DFT results

According to PBEsol, Cd$_2$S$_3$Sn (P$\bar{3}$m1, #164) (remark: without LO-TO splitting) has an ω$_{max}$(Γ) of 252 cm⁻¹.
According to Stillinger-Weber (force field), Hg$_3$S$_2$Te$_2$Zn (Amm2, #38) has a θ$_D$^el of 178.6 K.
According to PET-OMat-S (machine-learned potential), AlAs$_2$B$_2$P (Imm2, #44) (uniaxially strained by +3.6% along [010], zero transverse strain) has an energy difference ΔE with respect to the unstrained lattice of 14.15 meV per atom and a uniaxial stress (+ tensile, − compressive) of 7.571 GPa.
At the HSE06 level, BaNi2Si (R-3m) shows an electronic density of states near the Fermi level (within about 0.2 eV) of 0.599 states/eV per atom, an avg. Fermi velocity v$_F$ of 5.237 10⁵ m/s, an arithmetic mean of the Voigt and Reuss shear moduli of 28.03 GPa, an isotropic Young's modulus in the Voigt–Reuss–Hill (VRH) scheme of 75.03 GPa, an elastic stiffness coefficient c$_{11}$ of 161.9 GPa and an elastic stiffness coefficient c$_{12}$ of 64.67 GPa.